Calculated properties

| Formula | System | Functional | Remark | Shift of the vacuum level from the unmodified surface (against the potential deep in the slab) [eV] |
|---|---|---|---|---|
| initially bare (110) surface of rutile GeO$_2$ after exchanging 1.9 oxygen atoms per square nanometer for 2 fluorine atoms apiece | 1.07 nm² cell | r2SCAN+rVV10 | sensitive to the slab's thickness | 0.50 |
| pristine rutile TiO$_2$(110) after adsorption of 5.2 HBr/nm² | 1.15 nm² cell | r2SCAN+rVV10 | a rebuilt layer, which a real surface needn't reach; sensitive to the slab's thickness | 0.58 |
| hydroxylated α-Al2O3(1-102), with 4.1 terminal OH and 4.1 bridging OH per nm², after replacing 5.8 OH per nm² by Cl | 1.22 nm² cell | HSE06//r2SCAN+rVV10 | a rebuilt layer, which a real surface needn't reach; the starting surface has a lower form | 1.64 |
| NH$_2$-functionalized reconstructed α-cristobalite SiO$_2$(101) after adsorbing 3.7 HF per square nanometre | 1.63 nm² cell | r2SCAN+rVV10 | the surface is metastable, as it has a lower form | 0.38 |
| initially bare Si(111), with adatoms and rest atoms (2×2), after adsorbing 10.4 I per nm² | 1.53 nm² cell | HSE06//r2SCAN+rVV10 | a rebuilt layer, which a real surface needn't reach; r2SCAN+rVV10 missed its lab check on level shifts | 0.69 |
| I-substituted H/4H-SiC(000-1) (one H atop each outermost C, 1.0 H per nm² replaced) | 0.98 nm² cell | r2SCAN+rVV10 | on the hexagonally stacked one of this polytype's two terraces; this method missed its lab check on level shifts | 0.48 |
| Ge(111) whose top Ge atoms each carry one H, after 1.6 O per nm² have adsorbed | 1.25 nm² cell | HSE06//r2SCAN+rVV10 | r2SCAN+rVV10 missed its lab check on level shifts | 0.18 |
| tetragonal SrTiO$_3$(001) surface with TiO$_2$ termination, bare to begin with, plus 0.8 adsorbed HCl per nm² | 1.21 nm² cell | HSE06//r2SCAN+rVV10 | - | 0.62 |